Simulation summary

Within HSE06, Sr3Se2S (Immm, No. 71) is found to have a computed least direct gap of 3.60 eV and a computed band gap with spin-orbit coupling of 3.04 eV.

Within r²SCAN, Co4Ni7Cu (P-3m1, No. 164) is found to have a mean Bader charge (Co) of 0.12 e, a mean Bader charge (Ni) of -0.07 e and a mean Bader charge (Cu) of 0.01 e.

Within r²SCAN, Ni8Pd (I4/mmm) is found to have a permittivity at 633 nm (ε1) of -19 and a permittivity at 633 nm (ε2) of 22.

Within r²SCAN+rVV10, Ga2PoSe2 (I41md) is found to have a band centre from the valence band top (filled shells, Se 4p) of -2.94 eV.

Within r²SCAN, Rb3TiF7 (P4/mbm) is found to have an energy above hull of 7 meV/atom, a cohesive energy of 4.60 eV/atom and a density of 3.74 g/cm³. As measured, Rb3TiF7 (phase not stated) has a density of 3.63 g/cm³.

Within r²SCAN+U+rVV10, BaFeI4 (I4_122, No. 98) is found to have a sizes of spin moments (with spin-orbit coupling, Fe) of 3.58 μB.

Within r²SCAN+rVV10, Tl2PaBr6 (P2_1/c, No. 14) is found to have a nearest neighbours (Pa–Br) of 2.79 Å and a nearest neighbours (Tl–Br) of 3.32 Å.

Ca2Rh3CuGe4 (P-4m2) was studied in r²SCAN, where its colour CIELAB (L*) equals 80, its colour CIELAB (a*) equals 6, its colour CIELAB (b*) equals 12 and its colour CIELAB (C*) equals 14.